DFT results

| compound | space group | method | result |
|---|---|---|---|
| Nb3 O5 | Cc | r²SCAN | electron effective mass along c 0.87 m_e; electron effective mass along [010] 4.9 m_e; electron effective mass perpendicular to the bc plane 6.6 m_e |
| Ca10(AsO4)6S | P-3 | r²SCAN | m_e* in the ab plane 0.47 m_e; electron effective mass along c 0.50 m_e |
| La3PdGa5O14 | P321 | r²SCAN | m_e* in the ab plane 43 m_e; electron effective mass along c 2.2 m_e |
| O8 Si1 Sr1 V2 | P-3 | r²SCAN | m_e* in the ab plane 7.2 m_e; electron effective mass along c 10 m_e |